Simulation summary

At the r2SCAN level, the P 2p photoelectron line of cubic Ag3PO4 (reference: CoP, in space group 62) shows a binding energy relative to the valence band maximum of 131.82 eV, a ΔBE of 2.32 eV, a ΔBE (initial-state contribution) of 0.14 eV and a final-state contribution to the core-level shift of 2.18 eV.
According to r2SCAN, the Ti 2p photoelectron line of ordered PbZr0.5Ti0.5O3 (I4mm, #107) (reference: titanium, in space group 194) has a binding energy relative to the valence band maximum of 455.63 eV, a ΔBE of 1.83 eV, a ΔBE (initial-state contribution) of 0.10 eV and a final-state contribution to the core-level shift of 1.73 eV.
According to r2SCAN+U, the O 1s core level of BiMnVO5 (P-1) has a binding energy relative to the valence band maximum of 529.12 eV.
At the HSE06 level, the Cu 2p3/2 photoelectron line of La2Cu2O5 (Pbam, #55) shows a binding energy relative to the valence band maximum of 929.39 eV.
According to r2SCAN, the Sr 3d photoelectron line of Sr3AlAs3 (Cmce, #64) (reference: strontium, in space group 225) has a binding energy relative to the valence band maximum of 133.01 eV, a ΔBE of -1.19 eV, a ΔBE (initial-state contribution) of -1.93 eV and a final-state contribution to the core-level shift of 0.74 eV.
At the HSE06 level, the B 1s photoelectron line of γ-orthorhombic B shows a binding energy relative to the valence band maximum of 187.05 eV.
According to r2SCAN, the Ga 2p photoelectron line of GaAlO3 (R32, #155) (reference: gallium, in space group 64) has a binding energy relative to the valence band maximum of 1115.28 eV, a ΔBE of -1.12 eV, a ΔBE (initial-state contribution) of -3.44 eV and a final-state contribution to the core-level shift of 2.32 eV.
According to r2SCAN, the Si 2p photoelectron line of wurtz-stannite Cu2CdSiS4 (reference: silicon, in space group 227) has a binding energy relative to the valence band maximum of 101.09 eV, a ΔBE of 2.30 eV, a ΔBE (initial-state contribution) of 1.92 eV and a final-state contribution to the core-level shift of 0.39 eV.
At the HSE06 level, the Sb 3d5/2 photoelectron line of Hf2Pd2AlSb (I-42d, #122) shows a binding energy relative to the valence band maximum of 525.28 eV.
At the HSE06 level, the O 1s photoelectron line of La3YO6 (R-3, #148) shows a binding energy relative to the valence band maximum of 525.80 eV.
At the r2SCAN+U level, the O 1s photoelectron line of Ni4Nb2O9 (Pbcn, #60) shows a binding energy relative to the valence band maximum of 528.66 eV.